{"formula": "tetragonal Ge2SiC", "sg": "P-4m2", "case": "+2.25% uniaxial strain parallel to [110]", "xc": "LDA", "volume [Å³/atom]": 16.2}
{"formula": "TiCoGe", "sg": "P-62m", "case": "+1.2% biaxial strain in the (0001) plane", "xc": "PET-OMat-S (machine-learned potential)", "energy relative to the unstrained cell [meV/atom]": 2.462, "mean in-plane stress, positive in tension [GPa]": 2.410}
{"formula": "monoclinic K2AcLuSe4", "sg": "P2/m", "xc": "AM05+SOC", "calculated smallest direct gap [eV]": 1.942}
{"formula": "SiZrCN", "sg": "R3m", "case": "on the lattice of AlZrCN", "xc": "r2SCAN+rVV10", "density of states within about 0.2 eV of the Fermi level [states/eV per atom]": 0.318, "mean Fermi velocity [10⁵ m/s]": 5.371}
{"formula": "SrCaO4", "sg": "C2", "xc": "PET-MAD-S 1.6 (machine-learned potential)", "volume [Å³/atom]": 13.9}
{"formula": "triclinic Mg2Cd2Zn2SeS5", "sg": "P1", "xc": "r2SCAN+D3(BJ)", "remark": "doubtful: it includes the strain energy of another functional's geometry", "energy of mixing from MgCdZnSe3 and MgCdZnS3 in the Cm structure [meV/atom]": -0.497}
{"formula": "rhombohedral ordered AlP0.75As0.25", "sg": "R3m", "case": "-1.5% biaxial strain parallel to (0001)", "xc": "r²SCAN", "calculated band gap [eV]": 1.50}
{"formula": "orthorhombic ordered In0.5Ga0.5P0.5As0.5", "sg": "Pmm2", "xc": "PET-MAD-S 1.6 (machine-learned potential)", "volume [Å³/atom]": 24.2}
{"formula": "trigonal YScCS", "sg": "P-3m1", "xc": "HSE06", "formation energy [eV/atom]": -1.47}
{"formula": "Z-phase TaCrN", "sg": "P4/nmm", "case": "+1% biaxial strain in the (100) plane", "xc": "r²SCAN", "lattice constant c [Å]": 7.450, "density [g/cm³]": 12.23, "mean distance to the nearest neighbour [Å]": 2.114, "shortest distance from N to its first shell of neighbours [Å]": 2.095, "longest distance from N to its first shell of neighbours [Å]": 2.346, "strain normal to the (100) plane [%]": -0.646}
{"formula": "rhombohedral ordered Na0.5Li0.5CoO2", "sg": "R-3m", "case": "m/n superlattice, m = 1, n = 1", "xc": "PBEsol", "mean lattice thermal conductivity at 300 K [W/(m K)]": 23.38, "lattice thermal conductivity across the c axis at 300 K [W/(m K)]": 32.35, "mean lattice thermal conductivity at 300 K with a single isotope of each element [W/(m K)]": 23.62}
{"formula": "trigonal AlB2N3", "sg": "P3m1", "case": "-1% biaxial strain parallel to (11-20)", "xc": "HSE06", "calculated smallest direct gap [eV]": 5.812}
{"formula": "CaAl3Au4", "sg": "P4/mmm", "case": "on the lattice of CaMg3Au4", "xc": "PBEsol", "calculated band gap [eV]": 0.00}
{"formula": "rhombohedral Ag3SbTe3", "sg": "R3c", "xc": "mTASK", "hole mass (harmonic mean over directions) [m_e]": 0.512}
{"formula": "orthorhombic ScIrGa2", "sg": "Cmcm", "xc": "r²SCAN", "lowest optical phonon at the zone centre (negative if imaginary) [cm⁻¹]": 69.19}
{"formula": "InGaAlP3", "sg": "Imm2", "xc": "GFN1-xTB (tight binding)", "volume [Å³/atom]": 23.1}